Calculated properties

When Fe replacing Ga in alpha-gallium(III) nitride (q = +1, S = 4/2, n_def = 1×10²⁰ cm⁻³, without phonon–carrier scattering, orientational average) is calculated with HSE06 (partly with r2SCAN force constants) + T-matrix and Boltzmann transport (remark: the same calculation in r2SCAN missed its lab check on dopants that give free carriers; leaves out scattering by the defect's spin or reorientation; from a small supercell, whose images affect the defect strongly), the lattice thermal conductivity at 300 K (with only the defect's mass change) is 222 W/(m K).